Simulation summary

Ni2Cu3 (R-3m), (10-11) surface, 8.6 Å film | r²SCAN | work function Φ: 4.7 eV
CdAs (Pbca), (010) surface, 7.8 Å film | rev-vdW-DF2 | theoretical VBM–CBM gap: 0.6 eV